Calculated properties

HSE06 ΔSCF on r²SCAN+rVV10 geometries run on bare Si(100), with buckled dimers (p(2×2)), Si atom (bonded to 2 H and 2 N, and to Si of the surface) of intact adsorbed SiH2(NMe2)2, coverage 0.85 per nm² (remark: its lab check passed, but had no case like this; partly dissociated, with a bond stretched by over 18%) finished: BE(Si 2p3/2) relative to E_vac of the surface prior to adsorption (single-line experimental calibration) = 105.68 eV, ΔEB(Si 2p3/2) relative to the substrate line = 1.38 eV
HSE06 ΔSCF on r²SCAN+rVV10 geometries run on (101) surface of α-cristobalite SiO2 with a single-silanol density of 4.9 nm⁻², Si atom (in C3H8ClOSi; bonded to O, C and Cl, and to O of the surface) of the adsorbed product of the step O-Si(nPr)Cl2* + H2O → O-Si(nPr)Cl(OH)* + HCl (earlier: Si(nPr)Cl3 binds at O-H and loses Cl as HCl), adsorbed at an areal density of 0.61/nm² (remark: its lab check passed, but had no case like this; the product may have lower forms) finished: BE(Si 2p3/2) relative to E_vac of the surface prior to adsorption (single-line experimental calibration) = 108.05 eV, ΔEB(Si 2p3/2) relative to the substrate line = -0.64 eV